Crystal, Space group, Functional, Formation energy [eV per atom], measured
CaNbO2N, Pmc21, r2SCAN meta-GGA, -2.54, -
BiPO₄, P2₁/m, r2SCAN+D4, -2.14, "BiPO4 (monoclinic, P21/c): formation enthalpy = -1173 kJ/mol"
Y₄Al₂Te, I-42d, r2SCAN meta-GGA, -0.66, -
NaLaPd₄, F-43m, r2SCAN meta-GGA, -0.63, -